Simulation summary

formula; system; functional; rise of the Se (at 14.73 fs) [Å]; rise of the Se (at 34.99 fs) [Å]; rise of the Se (at 59.7 fs) [Å]; rise of the Se (at 100.56 fs) [Å]; rise of the Se (at 142.56 fs) [Å]; rise of the Se (at 190.56 fs) [Å]
single WSe2 sheet; recoil ejection of Se from the surface, kick 25° from the outward normal at a random open azimuth to the Se atom, which has 3 Se-W bonds to the surface and is outermost, 1.51 nm² cell at 0 K, one trajectory after a recoil of 6.472 eV; r2SCAN molecular dynamics; 0.51; 1.06; 1.52; 2.05; 2.53; 3.03